{"compound": "α-cristobalite SiO2(101) with a single-silanol density of 4.9 nm⁻²", "system": "band of the antisymmetric deformation of CH3 bonded to Si (6 modes per cell) at the reacting site before the step O-SiMe3* + SiCl4 → O-SiCl3* + SiMe3Cl (earlier: SiMe3(NMe2) binds at O-H and loses NMe2 as HNMe2), simulation cell of 1.6 nm²", "method": "PBEsol", "remark": "not checked against measurements; rough, from few k-points", "in-plane IR intensity per cell (x + y) [km/mol]": 6.3}